DFT results

| crystal | space group | system | method | result |
|---|---|---|---|---|
| Ga2ZnNi | P-3m1, no. 164 | - | PBEsol | incompressibility 78 GPa |
| Ca3CdCrO6 | R-3c | - | PBE+U | mean atomic volume 12.7 Å³/atom |
| InBSi | P6_3/mmc, no. 194 | - | PBE | electronic DOS in a window of about ±0.2 eV centered on the Fermi energy 0.236 states/eV per atom |
| rutile tungsten dioxide | P4_2/mnm, no. 136 | - | WC | electronic DOS in a window of about ±0.2 eV centered on the Fermi energy 0.299 states/eV per atom |
| Sn2Ba3 | P4_32_12, no. 96 | ε = +1% along [001], all other strain components zero | PET-MAD-S 1.6 (machine-learned potential) | energy difference ΔE with respect to the unstrained lattice 0.711 meV/atom; uniaxial tensile stress (negative in compression) 0.569 GPa |
| CuLiCl2 | R-3m, no. 166 | at p = 6 GPa | PW91 | mean atomic volume 15.3 Å³/atom |
| GeSi5 | I-4m2 | -0.5% biaxial strain in the (110) plane | GFN1-xTB (tight binding) | mean atomic volume 22.2 Å³/atom |
| Al3GaInAs5 | R3m, no. 160 | (0001) biaxial strain, ε = +0.75% | PET-MAD-S 1.6 (machine-learned potential) | energy difference ΔE with respect to the unstrained lattice 1.128 meV/atom; mean in-plane normal stress in the tension-positive convention 1.019 GPa |